r2SCAN+rVV10 predicts that a free-standing (101) film of 5 cation layers cut from tetragonal (P42/nmc) HfO2 (indexed on a 3.6 × 3.6 × 5.2 Å cell, 2×1 cell, bare) (remark: not checked against measurements) has a layer-averaged cation Bader charge (cation layer 1 from the surface, mean of top and bottom) of 2.67 e, a layer-averaged cation Bader charge (cation layer 2 from the surface, mean of top and bottom) of 2.68 e and a layer-averaged cation Bader charge (cation layer 3 from the surface, mean of top and bottom) of 2.68 e.